Computed values

crystal; symmetry; theory; result
ordered Rb0.8K0.2At; Immm, No. 71; r2SCAN+rVV10; "convex hull distance ΔE_hull 2 meV per atom; ρ 4.66 g/cm3; energy of formation including the spin-orbit interaction -1.394 eV per atom"
Rh2ZnGa; P4/mmm, No. 123; DFT-r2SCAN; "distance between the nearest rhodium and gallium atoms 2.59 Å; distance between the nearest rhodium and zinc atoms 2.59 Å"